VASP (mBJ) run on 10-µm-thick 3C-GaN drift layer with a doping concentration of 4 × 10¹⁶ cm⁻³ finished: hole impact ionization threshold energy = 4.04 eV
Golden-rule ionisation rates on PBE orbitals with energies corrected to HSE06 run on cubic (3C) carbon 10 microns thick at a doping level of 1 x 10^16 cm^-3 finished: hole impact ionization threshold energy = 7.74 eV
Golden-rule ionisation rates on PBE orbitals with energies corrected to HSE06 run on 10-µm-thick 3C-SiC drift layer with a doping concentration of 1 × 10¹⁶ cm⁻³ finished: hole impact ionization threshold energy = 3.60 eV
Golden-rule ionisation rates on PBE orbitals with energies corrected to HSE06 run on 3C-BN voltage-blocking layer 17 µm thick with a dopant concentration of 2·10¹⁵ cm⁻³ finished: hole impact ionization threshold energy = 7.93 eV